Simulation summary

a-InGaZnO4 (low density, 4.75 g/cc), O atom (bonded to 2 Ga and 1 Zn; 3.84 Å from the defect) at an O vacancy (charge 0; the missing O was bonded to 1 In, 1 Ga and 1 Zn; nearest metals In at 1.7 Å, Ga at 1.7 Å, Zn at 2.4 Å, Ga at 3.0 Å and Zn at 3.7 Å) by HSE06 on r2SCAN geometries (remark: such values missed their lab check; a learned potential made the glass) → C_Q (e²qQ/h) of ¹⁷O 5.00 MHz